CF3I [Cmce] (at 1.5 GPa) was studied in rVV10 (remark: doubtful: the result may have an error that comes from the set-up or the analysis), where its electron effective mass equals 6.90 m0.